According to HISS, a near-interfacial H_i defect in the a-Al2O3/single-layer MoS2 heterostructure (2.4 Å into the amorphous Al2O3 from interface 1, bonded to 1 O at charge +1, bonded to 1 H at charge -1) (remark: one site in one model; one charge is only metastable; its depth differs with its charge; the same calculation in HSE06 missed its lab check) has a thermodynamic charge transition level ε(+1/0) relative to the valence band maximum of monolayer MoS2 of 4.65 eV.